DFT results

We ran r2SCAN meta-GGA on tetragonal MnFeZn (space group I4mm) and found that its Vzz at the Mn nucleus is -1.42 ×10²¹ V/m², its EFG asymmetry (Mn) is 0.00, its magnitude of the Mn quadrupole coupling constant is 11.3 MHz, its highest Mn NQR frequency is 3.40 MHz, its Vzz at the Fe nucleus is 0.43 ×10²¹ V/m² and its EFG asymmetry (Fe) is 0.00.